Calculated properties

r²SCAN on r²SCAN+rVV10 geometries run on substrate-free ZrO2 film 6 cation layers thick, cut parallel to the (-111) plane of the monoclinic P21/c crystal, Dy-doped in the first subsurface cation layer, 2 Dy on Zr sites and 1 oxygen vacancy per 44 Å², unpassivated (remark: the same calculation in r2SCAN+rVV10 missed its lab check; includes a move of the O vacancy to the surface) finished: E_seg(Dy) vs. slab center, negative means segregation is favored = -0.504 eV per Dy
one-shot HSE06 on r²SCAN+rVV10 orbitals and geometries run on substrate-free Hf0.5Zr0.5O2 film 6 cation layers thick, cut parallel to the (-111) plane of the monoclinic P21/c crystal, plane-by-plane Hf–Zr alternation, no passivation, Dy_Hf ×2 and V_O ×1 per 44 Å², dopants in the second cation plane (remark: the same calculation in r2SCAN+rVV10 missed its lab check; includes a move of the O vacancy to the surface) finished: E_seg(Dy) vs. slab center, negative means segregation is favored = -0.456 eV per Dy